DFT results

compound	case	method	remark	decades of uptake selectivity, TiN(100) over Si₃N₄, at 150 °C	decades of uptake selectivity, TiN(100) over Si₃N₄, at 250 °C	decades of uptake selectivity, TiN(100) over Si₃N₄, at 350 °C
clean TiN(100) slab versus an a-Si₃N₄ slab with mixed termination (4.3 NH₂ + 4.3 NH per nm²)	initial uptake of RuO4 after the inhibitor HCOOH (100 Pa; a layer with a one-molecule gap in each cell wherever it stays), precursor at 10 Pa	transition-state theory on rev-vdW-DF2//r²SCAN+rVV10 (no better than guessing on published processes)	this method missed its lab check on sticking probabilities; first steps on ideal surfaces, not a film's selectivity; one patch of a glass that a learned potential made; the slab has a lower form; this approach missed its lab check on selectivity; uptake on Si3N4 may be too low; uptake on TiN(100) may be too high	5.4	5.1	5.0